Q: What does PET-MAD, in a cluster expansion on structures that the potential relaxed and DFT didn't give for tetragonal Ti4WN4 (space group I4/m, tetragonal) (pair: Ti W)?
A: The disordering temperature by a learned potential's cluster expansion is 3140 K, the share of antisites at 1000 K by a learned potential's cluster expansion is 0.7 % and the ordering energy by a learned potential's cluster expansion is 77 meV per atom.

Q: What does PET-OMat, in a cluster expansion on structures that the potential relaxed and DFT didn't give for tetragonal Nd2SnTe (space group I41/amd, tetragonal) (pair: Sn Te)?
A: The disordering temperature by a learned potential's cluster expansion is 660 K, the temperature of full disorder by a learned potential's cluster expansion is 680 K, the share of antisites at 1000 K by a learned potential's cluster expansion is 50 % and the ordering energy by a learned potential's cluster expansion is 30 meV per atom.

Q: What does PET-MAD, in a cluster expansion on structures that the potential relaxed and DFT didn't give for orthorhombic CuCdGaS3 (space group C2221, orthorhombic) (pair: Cd Cu)?
A: The disordering temperature by a learned potential's cluster expansion is 650 K, the share of antisites at 1000 K by a learned potential's cluster expansion is 29.2 % and the ordering energy by a learned potential's cluster expansion is 16 meV per atom.

Q: What does PET-MAD, in a cluster expansion on structures that the potential relaxed and DFT didn't give for tetragonal Ga2SiS (space group I-42d, tetragonal) (pair: S Si)?
A: The disordering temperature by a learned potential's cluster expansion is 1010 K, the temperature of full disorder by a learned potential's cluster expansion is 1030 K, the share of antisites at 1000 K by a learned potential's cluster expansion is 29.9 % and the ordering energy by a learned potential's cluster expansion is 62 meV per atom.

Q: What does PET-MAD, in a cluster expansion on structures that the potential relaxed and DFT didn't give for BeSnAsP (space group Cc) (pair: As P)?
A: The disordering temperature by a learned potential's cluster expansion is 80 K, the temperature of full disorder by a learned potential's cluster expansion is 80 K, the share of antisites at 1000 K by a learned potential's cluster expansion is 50 % and the ordering energy by a learned potential's cluster expansion is 3 meV per atom.